Compound, Case, Functional, Remark, Ground-state Bader charge of O [e], "Bader charge on core-ionised O, counting the hole's positive charge [e]"
a-SiO2 functionalized with OH at 4.1 groups/nm², "surface O atom (bonded to H and Si, and to Al of the adsorbate; donating an H bond to O; 1.5 Å below the adsorbate-free surface's top heavy atom) beside intact adsorbed Al(NMe2)3, surface coverage 0.69 nm⁻²", r2SCAN on r2SCAN+rVV10 geometries, "one small patch, and a learned potential made the glass; the surface is metastable, as it has a lower form; at best metastable, as a reacted form is lower", -1.54, -0.94